| crystal | symmetry | system | functional | remark | surface energy [J/m2] |
|---|---|---|---|---|---|
| ScSeS | P-1 | (100) surface, 7.4 Å film | HSE12 | doubtful: it includes the strain energy of another functional's geometry | 0.68 |
| Zn₅Hf₄Sc(1 0 1) | P4/mmm, No. 123 | thickness t = 9.6 Å | OFR2 | doubtful: it includes the strain energy of another functional's geometry | 2.00 |
| Ru₃Ti₂Sb₂(112̄0) | R3m, No. 160 | thickness t = 10.9 Å | DFT (r2SCAN) | - | 1.81 |
| Ta5Nb2Co6 | R-3m | (10-11) surface, 8.4 Å film | MACE-MPA-0 (machine-learned potential) | - | 2.68 |
| Ni₂ZrMg(1 1 0) | Fm3̄m, No. 225 | thickness t = 4.4 Å | hybrid DFT (HSE06) | doubtful: it includes the strain energy of another functional's geometry | 1.46 |
| AgPSe | Pnma | (100) surface, 18.4 Å film | r2SCAN+SOC | - | 0.22 |
| MgRu2Ge2 | I4/mmm | (100) surface, 8.4 Å film | r2SCAN+SOC | doubtful: it includes the strain energy of another functional's geometry | 1.77 |
| TaMnPt2 | I4/mmm | (100) surface, 5.8 Å film | hybrid DFT (HSE06) | doubtful: it includes the strain energy of another functional's geometry | 2.14 |
| Ir₄RuY₅(1 0 1) | P4/mmm, No. 123 | thickness t = 13.3 Å | MACE-MPA-0 (machine-learned potential) | - | 1.79 |
| Nb₃N₂(101̄1) | R3̄c, No. 167 | thickness t = 8.7 Å | LDA (VWN) | doubtful: it includes the strain energy of another functional's geometry | 2.83 |
| GaNi₂Ca(101̄0) | P6₃/mmc, No. 194 | thickness t = 10.6 Å | DFT (LDA) | doubtful: it includes the strain energy of another functional's geometry | 2.06 |
| ordered BaSe₀.₈Te₀.₂(1 0 0) | Immm, No. 71 | thickness t = 7.0 Å | r2SCAN+D3(BJ)-ATM | doubtful: it includes the strain energy of another functional's geometry | 0.78 |
| ZnAgYLa(1 1 0) | F4̄3m, No. 216 | thickness t = 7.7 Å | hybrid DFT (HSE06) | doubtful: it includes the strain energy of another functional's geometry | 0.94 |
| Ta4Pt | I4/m | (100) surface, 10.6 Å film | TM | doubtful: it includes the strain energy of another functional's geometry | 2.96 |
| HfTi2VO8 | Immm | (010) surface, 9.8 Å film | SevenNet-l3i5 (machine-learned potential) | - | 0.48 |
| GaLiO₂(1 1 0) | I4̄2d, No. 122 | thickness t = 9.5 Å | WC | doubtful: it includes the strain energy of another functional's geometry | 1.45 |
| CsHSe(112̄0) | R3m, No. 160 | thickness t = 16.8 Å | WC | doubtful: it includes the strain energy of another functional's geometry | 0.14 |
| YTaIr2Sb2 | Pmn21 | (010) surface, 9.0 Å film | PET-OMAD-S+D3(BJ) (machine-learned potential) | - | 1.87 |
| Nb₂Ti₂CN₃(1 1 0) | P4mm, No. 99 | thickness t = 8.7 Å | r2SCAN+rVV10 | - | 1.68 |
| HgLi₂SiSe₄(1 0 0) | I4̄2m, No. 121 | thickness t = 8.6 Å | SevenNet-0 (machine-learned potential) | - | 0.32 |
| CrMoTa₂N₄(112̄0) | P6̄m2, No. 187 | thickness t = 7.1 Å | DFT (r2SCAN) | - | 2.56 |
| Ir₄FeRu₄(1 0 1) | I4/mmm, No. 139 | thickness t = 13.6 Å | DFT (PBEsol) | - | 3.51 |
| V₂HfP(1 0 0) | Cmcm, No. 63 | thickness t = 6.7 Å | hybrid DFT (HSE06) | doubtful: it includes the strain energy of another functional's geometry | 2.82 |
| CuSc₂Y(1 1 0) | Cmcm, No. 63 | thickness t = 4.2 Å | PET-OMAD-S (machine-learned potential) | - | 1.26 |